## fluorinated wurtzite ZnO(0001), with 5.6 bridging F per nm², after adsorbing 7.4 HF per nm², 1.08 nm² cell
r2SCAN+rVV10 results
remark: a rebuilt layer, which a real surface needn't reach; from a provisional projection; the polar slab has an unscreened field
mean pre-modification ICOHP of the unbroken back bonds to Zn for a lifted surface O atom that binds 2 added H: -2.04 eV
post-modification average ICOHP of the intact back-bonds to Zn from a raised surface O coordinated to 2 added H: -1.09 eV